With PET-OMat-S (machine-learned potential), we obtain for Cd substituting for Nb (site 3 of 3) in 4H-NbSe2 in P-6m2 (1 in 12) (remark: doubtful: it includes the strain energy of another functional's geometry) a substitution energy of 2.98 eV.
With DFT (PBEsol), we obtain for a neutral Sb interstitial in Ca3SbBr3 in Pm-3m (28-atom cell) a greatest distance moved by any host atom of 1.640 Å.